Crystal  Symmetry  System  Method  Remark  E<sub>f</sub> [eV]
GaIr<sub>2</sub>SiSr<sub>2</sub>  P4mm  neutral Ir on the Ga site, relative to the pure elements, supercell of 24 atoms  HSE  doubtful: it includes the strain energy of another functional's geometry  1.99